Simulation summary

DFT-r2SCAN predicts that MoPdZr2 in P4/mmm has an ab-plane ρ × λ of 12.42 10⁻¹⁶ Ω m² and a ρλ figure of merit for c-axis transport of 16.51 10⁻¹⁶ Ω m². M05-2X gives AsCa4OP in I4mm a theoretical band gap of 4.27 eV. rev-vdW-DF2 gives BHf4N in Cmmm a density of states N(E) averaged over approximately EF ± 0.2 eV of 0.584 states/eV per atom. DFT-HSE06 gives Cl6Fr2GaTl in Fm-3m a theoretical smallest direct gap of 4.267 eV, a harmonic mean of the directional hole effective masses of 0.726 m0, an arithmetic mean of the Voigt and Reuss shear moduli of 8.04 GPa, an isotropic Young's modulus in the Voigt–Reuss–Hill (VRH) scheme of 21.15 GPa, an elastic stiffness coefficient c11 of 37.45 GPa and an elastic stiffness coefficient c12 of 9.96 GPa. DFT-HSE06 predicts that InGaAl2P2Sb2 in P2 has a theoretical band gap of 0.95 eV. DFT-PBEsol predicts that ScInAl2N4 in P2/m (at 2 GPa) has a lowest Γ-point phonon frequency excluding acoustic modes (imaginary reported as negative) of 155.6 cm⁻¹, a Tr(κL)/3 at 300 K of 15.44 W/(m K) and an average lattice thermal conductivity of the isotopically pure crystal at 300 K of 15.46 W/(m K). DFT-HSE06 predicts that KZn2BO3Cl2 in R32 (+0.75% biaxial strain in the (0001) plane) has a theoretical smallest direct gap of 5.904 eV, an E(ε) − E(0) of 0.821 meV atom⁻¹ and a mean in-plane stress σ∥ (positive = tensile) of 0.825 GPa. DFT-PBEsol predicts that Al2Ga2InP5 in I-4m2 (remark: doubtful) has a direction-averaged optical dielectric constant of 9.764, a Tr(κL)/3 at 300 K of 28.88 W/(m K), a lattice contribution to the thermal conductivity normal to the c axis at 300 K of 34.51 W/(m K), an average lattice thermal conductivity of the isotopically pure crystal at 300 K of 29.47 W/(m K) and a polarization-averaged long-wavelength refractive index of 3.125.